According to DFT-r2SCAN, monoclinic Li2TiO3 has an electronic permittivity by r2SCAN of 4.34.

At the DFT-r2SCAN level, clinopyroxene CaZnGe2O6 shows an electronic permittivity by r2SCAN of 3.48.

At the DFT-r2SCAN level, PtSnS (space group Pca21) shows an electronic permittivity by r2SCAN of 16.77.

At the DFT-r2SCAN level, Li2SrHfF8 (space group I-4) shows an electronic permittivity by r2SCAN of 2.22.

According to DFT-r2SCAN, LaI2Br (space group No. 63) has an electronic permittivity by r2SCAN of 4.60.

According to DFT-r2SCAN, Na2ZnGeO4 (space group No. 7) has an electronic permittivity by r2SCAN of 2.88.

According to DFT-r2SCAN, Mg5CdTe2O12 (space group P1) has an electronic permittivity by r2SCAN of 3.27.

At the DFT-r2SCAN level, Na2ZnGeS4 (space group No. 82) shows an electronic permittivity by r2SCAN of 4.39.

According to DFT-r2SCAN, CuZn2GaS4 (space group No. 31) has an electronic permittivity by r2SCAN of 6.20.

According to DFT-r2SCAN, bismoclite (BiOCl) has an electronic permittivity by r2SCAN of 5.08.

At the DFT-r2SCAN level, MgIn2Cl4 (space group No. 139) shows an electronic permittivity by r2SCAN of 4.03.

According to DFT-r2SCAN, Tl2PdBr6 (space group No. 148) has an electronic permittivity by r2SCAN of 6.48.

According to DFT-r2SCAN, BAsO3 (space group No. 9) has an electronic permittivity by r2SCAN of 2.94.

According to DFT-r2SCAN, La2Sn2O7 (space group No. 227) has an electronic permittivity by r2SCAN of 4.19.

According to DFT-r2SCAN, BaZnPF (space group No. 129) has an electronic permittivity by r2SCAN of 6.40.

At the DFT-r2SCAN level, YbZrO3 (space group No. 161) shows an electronic permittivity by r2SCAN of 8.71.

According to DFT-r2SCAN, orthorhombic BaI2 (space group Pnma) has an electronic permittivity by r2SCAN of 4.09.

According to DFT-r2SCAN, YZnON (space group No. 156) has an electronic permittivity by r2SCAN of 5.43.

At the DFT-r2SCAN level, GaBO2Te (space group C2) shows an electronic permittivity by r2SCAN of 5.28.

According to DFT-r2SCAN, BaGaSnH (space group P-3m1) has an electronic permittivity by r2SCAN of 17.54.

According to DFT-r2SCAN, aragonite-type LaBO3 has an electronic permittivity by r2SCAN of 3.58.

At the DFT-r2SCAN level, CaBiO2I (space group I4mm) shows an electronic permittivity by r2SCAN of 5.12.

According to DFT-r2SCAN, BaZn2O3 (space group No. 36) has an electronic permittivity by r2SCAN of 3.99.

According to DFT-r2SCAN, NaSnP (space group No. 160) has an electronic permittivity by r2SCAN of 8.99.

At the DFT-r2SCAN level, Li3BiTe3 (space group No. 161) shows an electronic permittivity by r2SCAN of 7.28.

According to DFT-r2SCAN, Rb2LiSeI (space group No. 129) has an electronic permittivity by r2SCAN of 3.23.

At the DFT-r2SCAN level, K2NbO3(OH) (space group No. 8) shows an electronic permittivity by r2SCAN of 3.63.

At the DFT-r2SCAN level, BaSr2GaS4Cl (space group No. 140) shows an electronic permittivity by r2SCAN of 4.62.

According to DFT-r2SCAN, AgC4N3 (space group No. 167) has an electronic permittivity by r2SCAN of 3.66.

At the DFT-r2SCAN level, Cs2HfCl6 (space group No. 164) shows an electronic permittivity by r2SCAN of 2.79.

According to DFT-r2SCAN, NaLaTa2O7 (space group No. 119) has an electronic permittivity by r2SCAN of 3.76.

According to DFT-r2SCAN, Cu3VO4 (space group No. 121) has an electronic permittivity by r2SCAN of 10.19.